Calculated properties

C at the Σ13(431)[-111] symmetric tilt GB in bcc Mo (solute coverage 0.99 atoms/nm²) was studied in r2SCAN (remark: this method missed its lab check), where its strongest-binding-site segregation energy, relative to the most stable site in bulk Mo (negative if bound) equals -1.77 eV.
Within LAK on r2SCAN geometries, an O atom (bonded to 1 In, 1 Ga and 1 Zn; 3.12 Å from the defect) at an O vacancy (charge +2; the missing O was bonded to 1 In, 1 Ga and 1 Zn; nearest metals In at 2.6 Å, Zn at 2.7 Å, Zn at 2.8 Å, Ga at 2.9 Å and In at 3.1 Å) in amorphous InGaZnO4 (cooled at 270 K/ps) (remark: such values missed their lab check; a learned potential made the glass; includes a lasting rearrangement of the glass) is found to have an oxygen-17 quadrupolar coupling C_Q of 4.67 MHz.
the reaction CO* → C* + O* on Si-terminated C54-TiSi2(111) precovered with 13.2 Si per nm² (1.36 nm² cell) was studied in RPBE//rev-vdW-DF2 (remark: the surface itself rearranges; the search may have missed a lower arrangement of the layer), where its forward barrier E<sub>a</sub>,fwd, referenced to the adsorbed reactant equals 0.36 eV, its activation energy of the reverse reaction from the separately adsorbed products equals 1.65 eV and its transition-state energy referenced to the vapor-phase reactant equals 0.32 eV.
Within scalar-relativistic LDA, an isolated pair of neutral Kr and In atoms (lowest electronic state found, head-on collision, by centre-of-mass energy) (remark: not checked against measurements) is found to have a distance of closest approach r<sub>0</sub> at E = 1 eV of 2.388 angstrom, a distance of closest approach r<sub>0</sub> at E = 3 eV of 2.118 angstrom, a distance of closest approach r<sub>0</sub> at E = 10 eV of 1.793 angstrom, a distance of closest approach r<sub>0</sub> at E = 30 eV of 1.493 angstrom, a distance of closest approach r<sub>0</sub> at E = 100 eV of 1.175 angstrom and a distance of closest approach r<sub>0</sub> at E = 300 eV of 0.920 angstrom.